DFT results

formula; space group; method; E_f [eV/atom]
La5Al2Bi intermetallic; No. 140; r2SCAN meta-GGA; -0.56